Neutral C_i in Cu4La3P4 in Immm (33-atom host supercell, chemical potentials taken from the elemental phases) was studied in DFT-LDA (remark: doubtful: it includes the strain energy of another functional's geometry), where its ΔE_f equals 2.6 eV. Neutral V_Cu in Al8Cu4La in Immm (26-atom host supercell, chemical potentials taken from the elemental phases) was studied in r²SCAN, where its ΔE_f equals 1.1 eV. Neutral V_Si (site 1 of 2) in Sn2Si3C2Ge3 in C2 (30-atom host supercell, chemical potentials taken from the elemental phases) was studied in r²SCAN, where its ΔE_f equals 1.8 eV. A neutral Sb vacancy in In2AsSb in Pmc21 (32-atom cell, from the pure elements) was studied in GGA-PBEsol (remark: doubtful), where its ΔE_f equals 2.1 eV. Within r²SCAN+SOC, neutral C_i in Ta2YN4 in Cmcm (42-atom host supercell, chemical potentials taken from the elemental phases) (remark: doubtful: it includes the strain energy of another functional's geometry) is found to have a ΔE_f of 2.7 eV. Within r²SCAN+rVV10, neutral V_Ni (next to 12 Ni) in Ni3Co in P-6m2 (36-atom supercell, Ni-rich conditions) (remark: doubtful: it includes the strain energy of another functional's geometry) is found to have a ΔE_f of 1.7 eV. Within GGA-PBEsol, neutral H_i in Ga3PtSc2YGe2 in Amm2 (36-atom host supercell, chemical potentials taken from the elemental phases) is found to have a ΔE_f of 0.3 eV. Within PET-OMAD-S (machine-learned potential), neutral V_Sn in SnHfS2 in R-3m (36-atom host supercell, chemical potentials taken from the elemental phases) is found to have a ΔE_f of 0.2 eV. Neutral Pt_Ca in Al6Pt4Ca in P-6m2 (66-atom host supercell, chemical potentials taken from the elemental phases) was studied in HSE (remark: doubtful: it includes the strain energy of another functional's geometry), where its ΔE_f equals 3.0 eV. Neutral V_Al (site 1 of 3) in Al9Y2Sr in R-3m (48-atom host supercell, chemical potentials taken from the elemental phases) was studied in MS-PBEl (remark: doubtful: it includes the strain energy of another functional's geometry), where its ΔE_f equals 1.4 eV. Neutral S_Te in Zn3S2Te in Imm2 (30-atom host supercell, chemical potentials taken from the elemental phases) was studied in HSE, where its ΔE_f equals -0.7 eV. Within HSE, neutral V_Ga (site 1 of 5) in AlGa7Sb8 in Pmm2 (32-atom host supercell, chemical potentials taken from the elemental phases) (remark: doubtful: it includes the strain energy of another functional's geometry) is found to have a ΔE_f of 2.9 eV. Within PET-OMat-S (machine-learned potential), a neutral Mo-on-W antisite (next to 3 Se and 3 Te) in W3MoSe4Te4 in P-6m2 (48-atom cell, from the pure elements) (remark: doubtful: it includes the strain energy of another functional's geometry) is found to have a ΔE_f of -0.5 eV. Within DFT-LDA, neutral Ni_Ru in GaNiRuMg in F-43m (32-atom host supercell, chemical potentials taken from the elemental phases) (remark: doubtful: it includes the strain energy of another functional's geometry) is found to have a ΔE_f of -0.6 eV. Neutral La_Na (site 2 of 2) in TlLaNa2I6 in R3 (30-atom host supercell, chemical potentials taken from the elemental phases) was studied in HSE (remark: doubtful: it includes the strain energy of another functional's geometry), where its ΔE_f equals 1.0 eV. Neutral Y_i in Y2CaTe3 in P-3m1 (24-atom host supercell, chemical potentials taken from the elemental phases) was studied in r²SCAN, where its ΔE_f equals 4.5 eV. Within rMS-RPBEl, neutral Nb_Ta (site 2 of 2) in WNbTa2Si8 in P2/m (24-atom host supercell, chemical potentials taken from the elemental phases) (remark: doubtful: it includes the strain energy of another functional's geometry) is found to have a ΔE_f of -0.2 eV. Neutral O_i in CaH2O2 in P-3m1 (45-atom host supercell, chemical potentials taken from the elemental phases) was studied in r²SCAN+D3(BJ), where its ΔE_f equals 1.1 eV. Neutral H_i in Al4Rh3 in R-3m (28-atom supercell, Rh-rich conditions) was studied in r²SCAN+SOC (remark: doubtful: it includes the strain energy of another functional's geometry), where its ΔE_f equals 0.1 eV. Neutral Ge_Co in CoRuTiGe in F-43m (32-atom host supercell, chemical potentials taken from the elemental phases) was studied in BEEF-vdW (remark: doubtful: it includes the strain energy of another functional's geometry), where its ΔE_f equals 2.5 eV. Within HSE, neutral V_Fe (next to 6 Fe and 2 Ni) in NiCo2Fe5 in Pm (32-atom host supercell, chemical potentials taken from the elemental phases) (remark: doubtful: it includes the strain energy of another functional's geometry) is found to have a ΔE_f of 1.3 eV. Within GGA-PBEsol, neutral Cu_Pt (next to 3 Au, 6 Cu and 3 Pt) in Cu4Au2Pt3 in C2/m (36-atom host supercell, chemical potentials taken from the elemental phases) is found to have a ΔE_f of -0.1 eV. Within HSE, neutral V_Zn (site 2 of 2) in Zn2SnMgO4 in Cm (32-atom host supercell, chemical potentials taken from the elemental phases) (remark: doubtful: it includes the strain energy of another functional's geometry) is found to have a ΔE_f of 0.5 eV. Neutral V_H in antiperovskite Na3TeH (40-atom host supercell, chemical potentials taken from the elemental phases) was studied in GGA-PBEsol, where its ΔE_f equals 1.1 eV. Neutral V_Sc (8-fold site) in Ga2ZnAgSc4 in R-3m (32-atom host supercell, chemical potentials taken from the elemental phases) was studied in r²SCAN, where its ΔE_f equals 2.0 eV. Neutral V_Ba (next to 6 S) in Ba3OS2 in P-3m1 (24-atom host supercell, chemical potentials taken from the elemental phases) was studied in r²SCAN, where its ΔE_f equals 7.9 eV. A neutral Ga-on-As antisite (site 3 of 4) in Ga6AlAs7 in Imm2 (28-atom cell, from the pure elements) was studied in MS0 (remark: doubtful: it includes the strain energy of another functional's geometry), where its ΔE_f equals 2.3 eV. Within r²SCAN+D3(BJ), neutral V_Te (next to 2 Zn) in Zn2SnCd2Te5 in Cm (30-atom host supercell, chemical potentials taken from the elemental phases) is found to have a ΔE_f of 0.8 eV. Neutral V_Ir in Al3Ir4Fe in P4/mmm (32-atom host supercell, chemical potentials taken from the elemental phases) was studied in MACE-MPA-0 (machine-learned potential), where its ΔE_f equals 1.4 eV. Neutral Mn_Ru in Ru2MnAs in P4/mmm (32-atom host supercell, chemical potentials taken from the elemental phases) was studied in SevenNet-0 (machine-learned potential), where its ΔE_f equals 0.2 eV. A neutral Sb vacancy (site 4 of 5) in Ga5AlAsSb5 in P3m1 (36-atom cell, from the pure elements) was studied in vdW-DF3-opt1 (remark: doubtful), where its ΔE_f equals 2.8 eV. Neutral V_Sr in CaSrPI in R3m (28-atom host supercell, chemical potentials taken from the elemental phases) was studied in HSE (remark: doubtful: it includes the strain energy of another functional's geometry), where its ΔE_f equals 5.0 eV.